Calculated properties

At the DFT-r2SCAN level, an O atom (bonded to 2 Ga and 1 Zn; 2.81 Å from the defect) at interstitial H (charge +1; as a hydroxyl; nearest metals In at 2.6 Å, Zn at 2.6 Å, Ga at 2.7 Å, In at 2.8 Å and Zn at 2.8 Å) in a-InGaZnO4 (low density, 5.24 g/cc) (remark: not checked against measurements; a learned potential made the glass; without the cell's charged background, about 0.2 eV higher per unit of positive charge; with the core hole its sign may differ) shows an O 1s binding energy shift in the initial-state approximation, relative to the O mean in the pristine film of -0.25 eV and a change in the atom's initial-state O 1s binding energy on introducing the defect of -0.27 eV. According to DFT-r2SCAN, an O atom (bonded to 1 In and 2 Ga; 2.43 Å from the defect) at interstitial H (charge -1; as H on metal; nearest metals Zn at 1.5 Å, Ga at 2.1 Å, In at 3.3 Å, Zn at 3.4 Å and Ga at 3.5 Å) in amorphous 1:2:1 indium-gallium-zinc oxide (remark: not checked against measurements; a learned potential made the glass; usually not the lowest form at this charge; includes a lasting rearrangement of the glass; without the cell's charged background, about 0.2 eV higher per unit of positive charge; with the core hole its sign may differ) has an O 1s binding energy shift in the initial-state approximation, relative to the O mean in the pristine film of -0.03 eV and a change in the atom's initial-state O 1s binding energy on introducing the defect of -0.05 eV. At the DFT-r2SCAN level, an O atom (bonded to 2 In and 1 Zn; 1.83 Å from the defect) at an O vacancy holding two H (charge +2; as one H on metal and a hydroxyl; the missing O was bonded to 3 In; nearest metals In at 2.1 Å, In at 2.1 Å, In at 2.3 Å, In at 3.4 Å and In at 3.6 Å) in a-In-Zn-O (cation ratio In:Zn = 5:1) (remark: not checked against measurements; a learned potential made the glass; includes a lasting rearrangement of the glass; without the cell's charged background, about 0.2 eV higher per unit of positive charge; with the core hole its sign may differ) shows an O 1s binding energy shift in the initial-state approximation, relative to the O mean in the pristine film of 0.08 eV and a change in the atom's initial-state O 1s binding energy on introducing the defect of 0.60 eV. According to DFT-r2SCAN, an O atom (bonded to 3 In; to 4 In without the defect; 3.57 Å from the defect) at interstitial H (charge +1; as a hydroxyl; nearest metals In at 2.6 Å, In at 2.6 Å, In at 2.7 Å, In at 2.8 Å and In at 2.8 Å) in a-In-Zn-O (cation ratio In:Zn = 1:1) (remark: not checked against measurements; a learned potential made the glass; includes a lasting rearrangement of the glass; without the cell's charged background, about 0.2 eV higher per unit of positive charge; with the core hole its sign may differ) has an O 1s binding energy shift in the initial-state approximation, relative to the O mean in the pristine film of -0.06 eV and a change in the atom's initial-state O 1s binding energy on introducing the defect of -0.32 eV. According to DFT-r2SCAN, an O atom (neighbours Zn at 1.97 Å (which has 4 O), In at 2.10 Å (6 O), In at 2.16 Å (5 O), In at 2.31 Å (5 O)) in amorphous 3:1:2 indium-gallium-zinc oxide (quenched structure 1, no defects) (remark: not checked against measurements; a learned potential made the glass) has an O 1s binding energy shift in the initial-state approximation, relative to the O mean in the pristine film of -0.19 eV. At the DFT-r2SCAN level, an O atom (bonded to 3 In and 1 Ga; to 2 In and 1 Ga without the defect; 2.82 Å from the defect) at interstitial H (charge +1; as a hydroxyl; nearest metals In at 2.5 Å, In at 2.7 Å, In at 2.7 Å, Ga at 2.8 Å and Ga at 2.9 Å) in amorphous In-Ga oxide (In:Ga = 3:1) (remark: not checked against measurements; a learned potential made the glass; includes a lasting rearrangement of the glass; without the cell's charged background, about 0.2 eV higher per unit of positive charge; with the core hole its sign may differ) shows an O 1s binding energy shift in the initial-state approximation, relative to the O mean in the pristine film of 0.15 eV and a change in the atom's initial-state O 1s binding energy on introducing the defect of 0.61 eV. According to DFT-r2SCAN, an O atom (bonded to 4 In; to 3 In without the defect; 3.02 Å from the defect) at an O vacancy holding one H (charge -1; as H on metal; the missing O was bonded to 3 In and 1 Ga; nearest metals Ga at 1.7 Å, In at 1.8 Å, In at 2.5 Å, Ga at 3.6 Å and Ga at 3.7 Å) in a-In-Ga-O (cation ratio In:Ga = 1:1) (remark: not checked against measurements; a learned potential made the glass; metals trap two of the electrons, and in HSE06 such forms are almost never as stable as charge +1; without the cell's charged background, about 0.2 eV higher per unit of positive charge; with the core hole its sign may differ) has an O 1s binding energy shift in the initial-state approximation, relative to the O mean in the pristine film of -0.20 eV and a change in the atom's initial-state O 1s binding energy on introducing the defect of 0.31 eV. According to DFT-r2SCAN, an O atom (neighbours Ga at 1.97 Å (which has 5 O), Zn at 2.06 Å (5 O), In at 2.11 Å (5 O), In at 2.24 Å (6 O); 2.59 Å from the defect) at an O vacancy (charge 0; the missing O was bonded to 3 In and 1 Zn; nearest metals In at 1.5 Å, Zn at 1.8 Å, In at 2.3 Å, In at 2.9 Å and Zn at 3.3 Å) in amorphous 5:1:6 indium-gallium-zinc oxide (remark: not checked against measurements; a learned potential made the glass; with the core hole its sign may differ) has an O 1s binding energy shift in the initial-state approximation, relative to the O mean in the pristine film of 0.45 eV and a change in the atom's initial-state O 1s binding energy on introducing the defect of 0.18 eV.